- vacuum-separated Hf0.5Zr0.5O2 (101) slab containing 6 cation planes and constructed from the tetragonal structure (space group P42/nmc), indexed on a 3.6 × 3.6 × 5.2 Å cell, Hf and Zr in alternate planes, bare, doped with 1 Ba for Hf and 1 O vacancy per 45 Å² cell, dopants in the outermost cation layer: one-shot HSE06 on r2SCAN+rVV10 orbitals and geometries (remark: not checked against measurements; the doped film is only metastable) dopant solution energy per Ba atom, rock-salt BaO consumed and monoclinic HfO2 released -2.051 eV per Ba